First-principles data

formula; symmetry; method; remark; highest-frequency Γ mode without LO–TO splitting [cm-1]
ordered ZnTe0.25Se0.75; P-43m; PET-OMAD-S (machine-learned potential); without LO-TO splitting; 203
Y2GeSiO7; Cm; PBEsol; without LO-TO splitting; 1010